DFT results

ωB97M-V//ωB97X-D3(BJ) predicts that the gas-phase reaction NbCl₃I₂ + HI → NbCl₂I₃ + HCl (remark: this method missed its lab check on activation energies) has a ΔH‡ (298 K, singlet path, vs. separated reactants) of 34.6 kJ mol⁻¹.
ωB97M-V/SMD//B3LYP-D4 gives the Sn–O scission reaction between H₃PO₄ and a water-solvated tin silicate cluster (Sn(OH)₃-OSi(OH)₃) (with 3 extra explicit water molecules and 1 M etchant, route where the new group first attaches to the metal) (remark: this method missed its lab check; includes the metal's uptake of water; the metal may hold too few waters; forms with a further bridge, which can be much lower, were left out) an electronic complexation energy (reactant complex minus separated reactants) of -132.8 kJ mol⁻¹ and an electronic energy change from the isolated reactants to the first TS (tin–oxygen bond formation and hydrogen transfer) of -93.5 kJ mol⁻¹.
DFT (r2SCAN) gives N_O-Hᵢ in rutile tin dioxide [#136] (charge 0, Cs symmetry, local vibrational mode: the 4th highest of 4, in a phonon gap) (remark: its lab check passed, but had no case like this) a H→D isotope shift of the defect's harmonic vibrational frequency of -8.3 1/cm, a harmonic H/D frequency ratio with the defect's H replaced by D of 1.020 and a harmonic wavenumber shift Δν for ¹⁵N-for-¹⁴N substitution at the defect's nitrogen atom of -8.6 1/cm.
RPBE gives Mo diffusion along the (202̄1)[12̄10] symmetric tilt grain boundary in hcp Ru (remark: the same calculation in r2SCAN missed its lab check) a vacancy-mediated migration barrier of substitutional Mo on Ru sites along [12̄10], as an Mo–vacancy pair of 1.21 eV and a vacancy-mediated migration barrier of substitutional Mo on Ru sites along [101̄4̄], as an Mo–vacancy pair of 2.40 eV.
DFT-PBEsol predicts that a single Au adatom at a B step (with a triangular microfacet) of Hf(0001) (remark: the same calculation in r2SCAN+rVV10 missed its lab check on metal adatoms) has an adsorption energy at the step foot, relative to the free atom (negative = bound) of -5.100 eV.
PBEsol ΔSCF on r²SCAN+rVV10 geometries gives a C atom (bonded to 2 H and C, and to Hf of the surface) of intact adsorbed AlEt3 on fluorinated m-HfO₂(1̄11) at a coverage of 18.3 F atoms nm⁻² (surface concentration Γ = 0.76 nm⁻²) (remark: not checked against measurements; the surface is metastable, as it has a lower form; partly dissociated, with a bond stretched by over 18%; a bond of the surface opens) a ΔBE(C 1s) vs. C bonded to 2 H, C and Al in AlEt3(g) of 0.79 eV.
rev-vdW-DF2 predicts that the band of the bend of OH bonded to Si (mixed with the Si-O stretch of OH bonded to Si; motion of the slab's own bonds; one mode per cell) at the reacting site before the step O-H* + Hf(NMe2)4 → O-Hf(NMe2)3* + HNMe2 on Si0.5Ge0.5(100), with OH on each dimer's Si and H on its Ge, on alternate sides of the row (1.2 nm² cell) (remark: one random arrangement of the alloy) has a harm. freq. of 855 1/cm.
RPBE gives Si on Ge's site next to interstitial Li in diamond-cubic Ge [Fd-3m] (at the measured lattice, charge +1, C2v symmetry, local vibrational mode: the highest of 6, shared by the defect's Si and Li) a harmonic wavenumber for a supercell of 64 lattice sites with single-k-point sampling of 387 1/cm.
BEEF-vdW on rev-vdW-DF2 geometries predicts that an ordered monolayer of the phosphonic acid C12H27O3P (R-PO(OH)2 → RPO3H* + ½ H2, R = dodecyl) on bare (111)-oriented aluminum surface (4.15 molecules/nm², 2 per cell) (remark: this kind of calculation missed its lab check; such changes were mostly too negative; a thicker slab binds a little more weakly) has an overlayer-induced change in work function ΔW of -1.62 eV.
optB88-vdW//rev-vdW-DF2 predicts that SiH₂I₂ adsorbed on the I-precovered (5.6 nm⁻²), Si-terminated (112) surface of tetragonal MoSi₂ (cell cross-section 1.24 nm^2) (remark: the same calculation in rev-vdW-DF2 missed its lab check on clean surfaces; the surface itself rearranges; the search may have missed a lower arrangement of the layer) has an adsorption energy ΔE_ads (exothermic negative) of -0.63 eV and a change in adsorption energy relative to the clean surface (positive = weaker binding) of 0.08 eV.
r²SCAN+rVV10 predicts that the removal of one surface atom as SrCl2(g) on SrTiO₃(001) (tetragonal, SrO-terminated), bare before adsorption of 7.4 HCl per nm² (1.21 nm^2 surface supercell) (remark: not checked against measurements; a rebuilt layer, which a real surface needn't reach; an upper bound) has a lowest removal energy found among the sites, with any ligands supplied by the surface of 3.73 eV.
DFT (r2SCAN) gives copper [#225] (under (110)[001] shear, all other stress components relaxed) (remark: past the first instability in r2SCAN) a ρv² of the slowest elastic wave under 17.5% shear strain of -1.3 GPa.
HSE06 on r²SCAN geometries gives a Ga atom (bonded to 5 O; 3.60 Å from the defect) at an O vacancy holding two H (charge +2; as one H on metal and a hydroxyl; the missing O was bonded to 2 In and 2 Ga; nearest metals Ga at 1.8 Å, Ga at 1.9 Å, In at 2.7 Å, In at 3.2 Å and Ga at 3.5 Å) in a-In-Ga-O (cation ratio In:Ga = 2:1) (remark: such values missed their lab check; a learned potential made the glass; includes a lasting rearrangement of the glass) a ⁷¹Ga QCC (C_Q) of -20.2 MHz.
hybrid DFT (HSE06) predicts that Al on Zr's site next to F on O's site in HfZrO4 [Pc] (polar orthorhombic phase, Hf and Zr in alternate (001) planes, charge +1, spin 1/2, on the O site with 2 Hf and 1 Zr at a mean 2.11 Å, about C1 symmetry, nucleus: F with 2 Hf at 2.11 to 2.26 Å and 1 Al at 2.29 Å, part of the defect, 2.92 Å from the atom with the most spin) (remark: a lower, rearranged state exists; in a test radical the isotropic part was over 25% off the all-electron value) has a smallest-magnitude ¹⁹F HFC tensor principal component of -4.78 MHz, a principal value of A(¹⁹F) with the second-largest magnitude of -9.93 MHz, a principal value of A(¹⁹F) with the largest magnitude of -10.7 MHz and a core-electron contribution A1c to the ¹⁹F Fermi contact term of 0.45 MHz.
PBE0-D3(BJ) on r²SCAN+rVV10 geometries predicts that the reaction Ge-S + HCl → Ge-Cl + H-S of one molecule with one Ge-S bond in amorphous GeS₂ network (for one 2.34 Å Ge–S bond chosen for its low-energy transition state, attacked Ge coordinated by 2 S, leaving S by 2 Ge, Ge–S–Ge angle 83°) (remark: the same calculation in r2SCAN+rVV10 missed its lab check on reaction energies; a learned potential made the glass) has a product-state energy with the free molecule plus empty glass as the zero of energy (negative = more stable) of -0.69 eV.
hybrid DFT (HSE06) gives interstitial Rh in wurtzite GaN [P63mc] (charge 0, spin 1/2, about C1 symmetry, nucleus: Ga with 3 N at 1.87 to 2.23 Å and 1 Rh at 2.21 Å, 2.21 Å from the atom with the most spin) a ⁶⁹Ga quadrupole coupling constant of 77.7 MHz, an EFG asymmetry parameter η of 0.13, a net spin within the atom's Voronoi cell of 0.004 electrons, a s-projected spin magnetization within the atom's PAW sphere of 0.003 electrons and a d-projected spin magnetization within the atom's PAW sphere of 0.001 electrons.
ωB97M-V/C-PCM//B3LYP-D4 gives the aqueous cleavage of the Si-O bond of Si-OH at a bridgehead of the cage Si(OSiH2O)3SiH (a cluster model of SiO2) by water (helped by H3PO4) (associative attack at 1 molar etchant, with 3 more water molecules included explicitly) (remark: this method missed its lab check) a reactant-complex free energy at 25 °C, referenced to the free reactants of 17.8 kJ mol⁻¹, an activation free energy from the separated reactants to the first transition state (Si–O bond formation) at 25 °C of 71.5 kJ mol⁻¹, a ΔG(INT) vs. separated reactants (adduct, 25 °C) of 60.2 kJ mol⁻¹, a ΔG_TS2 (Si-O breaking + 2 H transfers, T = 25 °C, relative to the free reactants) of 81.2 kJ mol⁻¹ and a Gibbs free energy change from the separated reactants to the product complex at 25 °C of 41.5 kJ mol⁻¹.
ωB97X-D3(BJ) gives the transition state of the gas-phase protolysis MgCp2 + HI → MgCpI + CpH (singlet path) an absolute frequency of the imaginary mode of 141 1/cm and a Hirshfeld charge of the first reactant fragment of -0.01 e.
PBEsol on HSE06 geometries predicts that La_Zr in zirconium silicate [#141] (charge +1, spin 1, about C1 symmetry, nucleus: Si with 4 O at 1.60 to 1.65 Å, 1.65 Å from the atom with the most spin) (remark: the defect's images may have set the spin's place; the isotropic part lacks core polarization) has an isotropic ²⁹Si hyperfine parameter A_iso of 9.79 MHz and a ²⁹Si anisotropic hyperfine parameter b (with A∥ = a + 2b) of -0.39 MHz.
PBEsol on r²SCAN geometries predicts that an Mg atom inserted into amorphous Ru₄₆W₂₈N₂₆ (relaxed from the largest voids, site-averaged) (remark: not checked against measurements; a learned potential made the glass; the glass settled further at some sites) has a solution energy with respect to elemental bulk Mg of -0.64 eV.
DD-PBE0 on HSE06 geometries gives Mn_Al in alpha-aluminum oxide (charge -1, spin 5/2, about C3 symmetry, nucleus: Mn with 6 O at 1.99 to 2.21 Å, part of the defect and with the most spin) (remark: transition-metal guests' couplings missed their lab check; the orbital term is left out, and may be large) an isotropic hyperfine constant a of ⁵⁵Mn of -155 MHz and a ⁵⁵Mn anisotropic hyperfine coupling b (A∥ = a + 2b) of -1.35 MHz.
HSE06 on r²SCAN geometries gives an O atom (bonded to 1 Ga and 3 Zn; 3.41 Å from the defect) at an O vacancy (charge +2; the missing O was bonded to 3 Zn; nearest metals Zn at 2.1 Å, Zn at 2.7 Å, Zn at 2.7 Å, Ga at 3.2 Å and Zn at 3.3 Å) in a-Ga-Zn-O (cation ratio Ga:Zn = 1:2) (remark: such values missed their lab check; a learned potential made the glass; includes a lasting rearrangement of the glass; the sign means little, as η is near 1) an oxygen-17 quadrupolar coupling C_Q of -1.43 MHz.
ωB97M-V/SMD//B3LYP-D4 predicts that the aqueous cleavage of the Si-Ge bond of SiH2(GeH3)-GeH3 (a cluster model of SiGe) by water (no further explicit waters, etchant at 1 mol/L, direct path with no adduct) (remark: this method missed its lab check; the change with temperature is unreliable; ωB97M-V's barriers for Ge and SiGe are far above those from measured etch rates) has a Gibbs free energy of activation ΔG‡ at 80 °C for the greatest climb from the reactants or any previously reached minimum of 165.9 kJ mol⁻¹, a log10 of the per-bond transition state theory rate in s⁻¹ at 80 °C in pure H2O of -11.7, a Gibbs free energy of activation ΔG‡ at 160 °C for the greatest climb from the reactants or any previously reached minimum of 172.8 kJ mol⁻¹ and a log10 of the per-bond transition state theory rate in s⁻¹ at 160 °C in pure H2O of -7.9.
DFT (r2SCAN) gives an In atom (bonded to 5 O; 2.58 Å from the defect) at an O vacancy (charge +2; the missing O was bonded to 2 In and 1 Zn; nearest metals In at 2.4 Å, Zn at 2.5 Å, In at 2.6 Å, In at 3.3 Å and In at 3.6 Å) in amorphous In-Ga-Zn oxide (In:Ga:Zn = 10:1:1) (remark: not checked against measurements; a learned potential made the glass; the structure isn't a minimum in HSE06; includes a lasting rearrangement of the glass; without the cell's charged background, about 0.2 eV higher per unit of positive charge; with the core hole its sign may differ) an In 1s binding energy shift without final-state effects, relative to the In average in the defect-free film of -0.04 eV and an In 1s BE shift (initial state only, same atom, defective minus pristine) of -0.13 eV.